First-principles data

- Si2H6* → SiH3SiH2* + H* on acac-precovered Ru(0001) (2.5 acac/nm²), 1.59 nm² cell, acac: acetylacetonate: RPBE//rev-vdW-DF2 (remark: an adsorbate has partly split; an adsorbed state may be short-lived; it may split as it lands; the top lies below the separated reactants or products) activation energy from the adsorbed reactant -0.13 eV
- breakdown of SiHCH3 already adsorbed on Si/Ti-terminated Ti5Si3(0001) into CH3* and SiH*: optB88-vdW//rev-vdW-DF2 (remark: the same calculation in rev-vdW-DF2 missed its lab check; the program warned about an electronic state; the barrier may be too low, as DFT didn't follow the whole path) activation energy from the adsorbed reactant 1.03 eV
- reaction (CH3)2NNH2* → N(CH3)2* + NH2* on Ir(111) precovered with 2.5 Me-amd per nm², 1.61 nm² cell, Me-amd: N,N'-dimethylacetamidinate: rev-vdW-DF2 (remark: this method missed its lab check on clean surfaces' barriers) activation energy from the adsorbed reactant 0.21 eV
- CH3CCH2N(CH3)CH3(a) → N(CH3)2(a) + CH3CCH2(a) at the Al-terminated Ni2Al3(10-11) surface: RPBE//rev-vdW-DF2 activation energy from the adsorbed reactant 0.68 eV
- CH3CH2CH2CH2(ads) → CH3CH2CH2CH(ads) + H(ads) on tetragonal MoSi2(110) (Mo/Si termination): RPBE//rev-vdW-DF2 activation energy from the adsorbed reactant 0.86 eV
- reaction Zr(N(CH3)2)2* → Zr(CH3NCH2)(N(CH3)2)* + H* on Al-terminated D023-ZrAl3(110): rev-vdW-DF2 (remark: this method missed its lab check; the barrier may be too low, as DFT didn't follow the whole path) activation energy from the adsorbed reactant 0.55 eV
- reaction Rh(hfac)(CO)2* → Rh(CO)2* + hfac* on Rh(211) precovered with 10.1 H per nm², 1.78 nm² cell, hfac: hexafluoroacetylacetonate: RPBE//rev-vdW-DF2 (remark: the barrier may be far too high, as the path may not begin at the reactant's lowest pose; DFT didn't follow the whole path; the reactant is unbound in this method, so this means little) activation energy from the adsorbed reactant 0.64 eV
- surface reaction RuH2(PF3)4* → RuH(PF3)4* + H* over Al-terminated RuAl(100) with a preadsorbed H density of 13.6 per nm², 1.61 nm² surface supercell: rev-vdW-DF2 (remark: this method missed its lab check on clean surfaces' barriers; an adsorbed state may be short-lived; it may split as it lands; only an estimate, as no saddle converged) activation energy from the adsorbed reactant 0.06 eV